First-principles data

r2SCAN predicts that InAuCa (space group Pnma, orthorhombic) has an average DOS within approximately ±0.4 eV of the Fermi level of 0.424 states/eV per atom.
MS-PBEl predicts that a zinc-on-cobalt substitution (ZnCo) in CoIrLaSi₂ (space group I-4m2, tetragonal) (1 in 5) has an average DOS within approximately ±0.4 eV of the Fermi level of 0.493 states/eV per atom.
r2SCAN+rVV10 predicts that NiNb₄As (space group P4/mcc, tetragonal) has an average DOS within approximately ±0.4 eV of the Fermi level of 0.801 states/eV per atom.
PBEsol predicts that Pd₈NbTa₃ (space group Immm, orthorhombic) (remark: doubtful: it relaxed to a cell whose proportions differ from the given one's by over 8%) has an average DOS within approximately ±0.4 eV of the Fermi level of 0.566 states/eV per atom, a GH of 49.18 GPa, an isotropic Young's modulus in the Voigt–Reuss–Hill (VRH) scheme of 137.7 GPa, a frequency of the highest optical mode at Γ in the computed cell of 217.9 cm⁻¹, a mixing enthalpy with respect to I4/mmm TaPd₂ and I4/mmm NbPd₂ of 0.041 meV atom⁻¹ and a Hill-averaged Poisson ratio of 0.400.